We ran rVV10 on Au2Cl3F (C2) (remark: doubtful: the cell and its end members may not have kept one structure) and found that its energy of mixing from AuF2 and AuCl2 in the Cmce structure is -20.75 meV/atom.